First-principles data

isolated system of one neutral cobalt atom and one neutral bismuth atom, sign convention: + for a positive Bi end, state: lowest found
functional: scalar-relativistic r2SCAN
dipole moment at a separation of 0.35 Å: -2.55 D
dipole moment at a separation of 0.4 Å: -1.61 D
dipole moment at a separation of 0.45 Å: -2.24 D
dipole moment at a separation of 0.5 Å: -2.57 D
dipole moment at a separation of 0.6 Å: -1.06 D
dipole moment at a separation of 0.7 Å: 0.42 D

process PtOF(g) + e⁻ → PtF(g) + O⁺(g) + 2e⁻
functional: ωB97M-V//ωB97X-D3(BJ)
remark: not checked against measurements; a ground state's spin is unsure
thermochemical onset at 0 K: 17.88 eV

Si(111) capped by a monolayer of F, one on each topmost Si, etch step (*Si)3Si• + HBr(g) → (*Si)3SiBr + H(g) (the dangling bond taking Br from HBr), surface area of 1.15 nm² per cell
functional: transition-state theory on HSE06-D3(BJ)//r2SCAN+rVV10
remark: this method missed its lab check on barriers; semilocal DFT tends to lower or remove radicals' barriers
common logarithm of the reaction frequency per free site in s⁻¹ at 25 °C, gas supplied at 1 Torr: -0.9
common logarithm of the reaction frequency per free site in s⁻¹ at 250 °C, gas supplied at 1 Torr: 1.3
common logarithm of the reaction frequency per free site in s⁻¹ at 600 °C, gas supplied at 1 Torr: 2.6
common logarithm of the elementary-step rate constant in s⁻¹ at 25 °C, referenced to the adsorbed state: 3.5
common logarithm of the elementary-step rate constant in s⁻¹ at 250 °C, referenced to the adsorbed state: 7.7
common logarithm of the elementary-step rate constant in s⁻¹ at 600 °C, referenced to the adsorbed state: 10.0

Si₀.₅Ge₀.₅(100) 2×1 with a single F bonded to each dimer atom, etch step F2(g) → F (on a further Si) + F (on its neighbour Ge and a further Si), with the surface's Ge-Si parted (the first reaction of F2 near the Ge-Ge back bond of (*Ge)2GeF2; once the site has reacted with 1 F2), surface area of 1.22 nm² per cell
functional: r2SCAN+rVV10
remark: one random arrangement of the alloy; the saddle may be that of another motion
F–F distance at the saddle point, bond broken by the reaction: 1.41 angstrom
lower bound on the magnitude of the transition-state imaginary frequency: 62 cm^-1